DFT results

Compound & Case & Method & Remark & Result \\
\hline
bare GaN(10-10) & surface Ga atom (bonded to 3 N, and to C of the adsorbate; 0.2 Å above the adsorbate-free surface's top heavy atom) beside reacted SiHMe3 (split into C2H7Si (on N) and CH3 (on Ga)), coverage 1.01 per nm² & r2SCAN+rVV10 & other products may be lower & shortest bond length Ga-N 1.97 Å; longest bond length Ga-N 2.04 Å; bond length Ga-C (to the adsorbate) 1.97 Å \\
amorphous InGaZnO4 with 6.9 OH per nm² & Ga atom (bonded to 3 N, and to O of the surface) of intact adsorbed Ga(NMe2)3, coverage 0.86 per nm² & r2SCAN+rVV10 & one small patch, and a learned potential made the glass; the surface is metastable, as it has a lower form; a bond of the surface opens & shortest bond length Ga-N 1.88 Å; longest bond length Ga-N 2.00 Å; bond length Ga-O (to the surface) 1.85 Å; height above the adsorbate-free surface's top heavy atom 1.2 Å \\